Simulation summary

## IrCeRa2O6 (space group #225)
r2SCAN results
distance between the nearest iridium and oxygen atoms: 2.01 Å
distance between the nearest cerium and oxygen atoms: 2.24 Å
distance between the nearest radium and oxygen atoms: 3.01 Å